Computed values

r2SCAN predicts that Sc$_2$Pt$_2$Zn$_3$ (C2/m, No. 12) has an average partial charge on scandium by Bader partitioning of 1.64 e, an average partial charge on platinum by Bader partitioning of -1.67 e and an average partial charge on zinc by Bader partitioning of 0.02 e.
r2SCAN gives Ni$_9$SnGe$_2$ (P4/mmm, No. 123) a magnetic moment of 0.0 μB/atom.
r2SCAN+rVV10 predicts that Y3Sb2Te (Immm) has a NN Y–Sb separation of 3.05 Å and a NN Y–Te separation of 3.08 Å.
r2SCAN predicts that Sc$_3$Zr$_{13}$ (Amm2, No. 38) has an average partial charge on scandium by Bader partitioning of 1.11 e and an average partial charge on zirconium by Bader partitioning of -0.26 e.